With DFT (r2SCAN), we obtain for HfZrCo₂Zn [Imm2] (+2.25% uniaxial strain along [010], other dimensions held) (remark: without LO-TO splitting) a top zone-centre optical mode of 241 cm-1.
Calculations on BaPt3Ag2 [P6/mmm] (on the lattice of BaPt3Cu2) with hybrid DFT (HSE06) yield an electronic density of states near the Fermi level (within about 0.2 eV) of 0.238 states/eV per atom.
Calculations on SnHfO₃ [R3m] (started as R3c) with MS0 yield an energy difference ΔE with respect to the R3m phase of -0.67 meV atom⁻¹.
Calculations on Ba₄MgZn₃Al₂ [Cm] with DFT (PBEsol) yield an electronic density of states near the Fermi level (within about 0.4 eV) of 0.704 states/eV per atom, a Hill-averaged shear modulus G_H of 15.25 GPa, an isotropic Young's modulus in the Voigt–Reuss–Hill (VRH) scheme of 38.92 GPa, a max. Γ phonon freq. (computed cell) of 289.3 cm-1, a formation energy referenced to the Immm phases of Ba₂Zn₂Al and Ba₂Mg₂Al of 4.005 meV atom⁻¹ and a Poisson's ratio from the Hill-averaged bulk and shear moduli of 0.276.
Calculations on In5P3As2 [C2] with DFT (PBEsol) yield an atomic volume of 26.5 Å³ per atom.
Calculations on Ca₃Zn [Pm-3m] with vdW-DF3-opt1 (remark: doubtful) yield an average band velocity magnitude at E_F of 2.315 10⁵ m/s.
Calculations on Ti₄Ga₃ [P6/mmm] with r2SCAN+D3(BJ) yield a ΔE_f of -0.52 eV per atom.
With hybrid DFT (HSE06), we obtain for ordered Sc₀.₂₅Al₀.₇₅N [Amm2] a computed energy band gap of 4.13 eV.